According to DFT-r2SCAN, the (210) surface of ZrPtSi (space group Pnma) (ending in Si over Zr) has an E_vac − EF of 4.32 eV.
According to DFT-r2SCAN, the V₄GaC₃ (101̄0) surface (space group P6₃/mmc) (top layer Ga (out of V₂GaC₂), then 2 V (out of V₄C₂), 2 C (out of V₂GaC₂), V₂Ga (out of V₂GaC₂), V₂C₂ (out of V₄C₂), V₂C₂ (out of V₂GaC₂) and V₂GaC₂) has an isotropic part of the surface stress tensor (positive for tension) of 2.0 N/m.
At the DFT-r2SCAN level, the MgVRhIr (001) surface (space group P4mm) (top layer half a plane of Mg, then Ir) shows an E_vac − EF of 3.29 eV.
According to DFT-HSE06, a random solid solution of Sr₂V₀.₂₅Cr₀.₇₅O₄ (space group I4/mmm) has a calculated Eg of 1.89 eV.
At the r2SCAN with HSE06 band edges level, an indium vacancy in Bi₃In₅S₁₂ (space group C2/m) (Wyckoff position 2c at (0, 0, 0.5), growth conditions giving the defect its lowest formation energy) (remark: further charges may be stable) shows a formation energy in the +1 charge state with the Fermi level at the valence band maximum of 1.30 eV, a formation energy in the 0 charge state with the Fermi level at the valence band maximum of 2.61 eV, a formation energy in the -1 charge state with the Fermi level at the valence band maximum of 3.01 eV and a formation energy in the -3 charge state with the Fermi level at the valence band maximum of 4.04 eV.
At the r2SCAN with HSE06 band edges level, a chlorine atom occupying an oxygen lattice site in Na₂Te₂O₅ (space group C2/c) (Wyckoff site 8f, x = 0.15, y = 0.5, z = 0.25, optimal growth conditions for forming this defect) shows a formation energy in the +1 charge state with the Fermi level at the valence band maximum of -0.33 eV and a formation energy in the -1 charge state with the Fermi level at the valence band maximum of 5.56 eV.
At the r2SCAN with HSE06 band edges level, a cobalt atom occupying an indium lattice site in Ca₃In₂Si₃O₁₂ garnet (remark: further charges may be stable) shows an unpaired-electron count n_unp at a net charge of +1 of 1 and an unpaired-electron count n_unp at a net charge of -1 of 3.
At the r2SCAN with HSE06 band edges level, a nitrogen atom occupying a sulfur lattice site in Sc₂O₂S (space group P6₃/mmc) shows an unpaired-electron count n_unp at a net charge of 0 of 1 and an unpaired-electron count n_unp at a net charge of -1 of 0.00.
According to r2SCAN with HSE06 band edges, a magnesium atom occupying an aluminum lattice site in ScAl₃N₄ (space group Cm) (Wyckoff position 2a (0.24, 0, 0.9)) has an emission linewidth at 300 K for electron capture by the 0 charge state of 0.44 eV.
According to r2SCAN on a learned potential's paths, zinc vacancy (V_Zn) diffusion in 6H-Ba₃ZnSb₂O₉ (ion charge: 2, path: the easiest that leads in all three directions) has an energy barrier for 3D migration of 5.38 eV.
At the r2SCAN with HSE06 band edges level, a fluorine atom occupying a sulfur lattice site in Sc₂SeS₂ (space group Immm) (at the allowed chemical potentials that minimize its formation energy) shows a formation energy in the +1 charge state with the Fermi level at the valence band maximum of -0.70 eV and a formation energy in the 0 charge state with the Fermi level at the valence band maximum of 1.41 eV.
At the DD-RSH-CAM level, an oxygen vacancy in MoO₃-II (space group P2₁/m) (2e (0.6, 0.25, 0.18)) (remark: further charges may be stable) shows a transition level ε(2+/+) measured from the VBM of 2.74 eV, a transition level ε(2+/+) measured down from the CBM of 1.92 eV, a transition level ε(+/0) measured from the VBM of 3.43 eV and a donor ionization energy (+/0) of 1.24 eV.